Computed values

the study of adsorption in HSE06 (starting from r2SCAN's structures) predicts that a (110)-oriented surface of ScZrOs$_2$ in Fm$\bar{3}$m has an adsorption energy of CO by HSE06 of -3.028 eV. the study of adsorption in HSE06 (starting from r2SCAN+rVV10's structures) predicts that a (001)-oriented surface of Co(SCN)$_2$ in C2/m has an adsorption energy of CO by HSE06 of 0.00 eV. the study of adsorption in HSE06 (starting from r2SCAN's structures) gives the (010) surface of AgGeSiP3 in Cc (slab: large) an adsorption energy of CO by HSE06 of -0.31 eV. the study of adsorption in HSE06 (starting from r2SCAN+rVV10's structures) predicts that a (001)-oriented surface of PtSbI in Pmmn (slab: large) has an adsorption energy of CO by HSE06 of 0.04 eV. the study of adsorption in HSE06 (starting from r2SCAN's structures) gives the (001) surface of Ca2TiPt7P3 in I-4m2 (slab: large) an adsorption energy of CO by HSE06 of -1.459 eV. the study of adsorption in HSE06 (starting from r2SCAN's structures) gives a (110)-oriented surface of δ-HfN an adsorption energy of CO by HSE06 of -1.511 eV. the study of adsorption in HSE06 (starting from r2SCAN's structures) gives a (112)-oriented surface of PrPaO$_4$ in I4$_1$/amd an adsorption energy of CO by HSE06 of -0.19 eV. the study of adsorption in HSE06 (starting from r2SCAN's structures) gives a (11$\bar{2}$0)-oriented surface of La$_3$BeScS$_7$ in P6$_3$ an adsorption energy of CO by HSE06 of -0.36 eV. the study of adsorption in HSE06 (starting from r2SCAN's structures) predicts that a (01$\bar{1}$5)-oriented surface of SrSn$_3$Se$_4$ in R$\bar{3}$m (slab: large) has an adsorption energy of CO by HSE06 of -0.26 eV. the study of adsorption in HSE06 (starting from r2SCAN+rVV10's structures) predicts that a (001)-oriented surface of Cu(SCN)$_2$ in P$\bar{1}$ has an adsorption energy of CO by HSE06 of -0.01 eV. the study of adsorption in HSE06 (starting from r2SCAN+rVV10's structures) gives a (11$\bar{1}$)-oriented surface of Cs$_3$P$_2$ in C2/c an adsorption energy of CO by HSE06 of -0.90 eV. the study of adsorption in HSE06 (starting from r2SCAN+rVV10's structures) predicts that the (010) surface of Ag3AsSe4 in Pmn21 has an adsorption energy of CO by HSE06 of -0.16 eV. the study of adsorption in HSE06 (starting from r2SCAN's structures) gives the (221) surface of Sc2Pt5Ga in Cmmm an adsorption energy of CO by HSE06 of -1.397 eV. the study of adsorption in HSE06 (starting from r2SCAN's structures) gives a (01$\bar{1}$)-oriented surface of CaGd$_4$O$_7$ in P$\bar{1}$ an adsorption energy of CO by HSE06 of -0.20 eV. the study of adsorption in HSE06 (starting from r2SCAN+rVV10's structures) gives the (0001) surface of Mo2SeS3 in P63/mmc (slab: large) an adsorption energy of CO by HSE06 of 0.02 eV. the study of adsorption in HSE06 (starting from r2SCAN+rVV10's structures) gives a (110)-oriented surface of orthorhombic SiS$_2$ in Ibam an adsorption energy of CO by HSE06 of 0.01 eV. the study of adsorption in HSE06 (starting from r2SCAN+rVV10's structures) predicts that a (102)-oriented surface of MgAl$_2$SiN$_4$ in I$\bar{4}$2m has an adsorption energy of CO by HSE06 of -1.32 eV. the study of adsorption in HSE06 (starting from r2SCAN's structures) predicts that the (001) surface of scheelite-type CaMoO4 in I41/a has an adsorption energy of CO by HSE06 of -0.23 eV. the study of adsorption in HSE06 (starting from r2SCAN's structures) gives the (100) surface of NbVO5 in Pnma an adsorption energy of CO by HSE06 of -0.32 eV. the study of adsorption in HSE06 (starting from r2SCAN+rVV10's structures) predicts that a (010)-oriented surface of RbZnAuS$_2$ in Cmme has an adsorption energy of CO by HSE06 of -0.08 eV. the study of adsorption in HSE06 (starting from r2SCAN+rVV10's structures) gives a (010)-oriented surface of HgZn$_2$Te$_3$ in Cc an adsorption energy of CO by HSE06 of -0.16 eV. the study of adsorption in HSE06 (starting from r2SCAN's structures) gives a (0001)-oriented surface of Ba$_3$ZrNb$_2$O$_9$ in P6$_3$/mmc (slab: large) an adsorption energy of CO by HSE06 of -1.11 eV. the study of adsorption in HSE06 (starting from r2SCAN's structures) gives a (111)-oriented surface of Sc$_3$RhO$_6$ in Ia$\bar{3}$ an adsorption energy of CO by HSE06 of -1.69 eV, an adsorption energy of H2O by HSE06 of -1.20 eV and an adsorption energy of CO less that of H2O by HSE06 of -0.49 eV. the study of adsorption in HSE06 (starting from r2SCAN's structures) gives the (01-15) surface of palmierite-type Ba3Nb2O8 in R-3m an adsorption energy of CO by HSE06 of -0.18 eV.